{"formula": "Mo1 Te2", "case": "2D sheet, uniaxial Δa/a_0 = +3%, with a the shortest lattice vector", "xc": "DFT-LDA", "WF [eV]": 4.8}